Calculated properties

DFT-HSE06 predicts that the Mg_Al-N_O associate in corundum (alumina) (charge -1, spin 1/2, about C1 symmetry, nucleus: Al with 5 O at 1.88 to 1.97 Å and 1 N at 1.96 Å, 1.96 Å from the atom with the most spin) has a quadrupole coupling constant C_Q(²⁷Al) of -5.03 MHz, an asymmetry parameter η of 0.45, a net spin within the atom's Voronoi cell of 0.001 electrons, a l = 0 projected spin population in the atom's PAW sphere of -0.002 electrons, a p-orbital spin population in the atom's PAW sphere of -0.002 electrons and a d-orbital spin population in the atom's PAW sphere of 0.001 electrons.
PBEsol on HSE06 geometries predicts that S on N's site next to a vacancy of Al in wurtzite AlN (space group P63mc) (charge +1, spin 3/2, about Cs symmetry, nucleus: Al with 4 N at 1.88 to 1.90 Å, 1.9 Å from the atom with the most spin, mean of 2 alike) (remark: the ground state is unsure) has a quadrupole coupling constant C_Q(²⁷Al) of 4.05 MHz and a net spin within the atom's Voronoi cell of 0.004 electrons.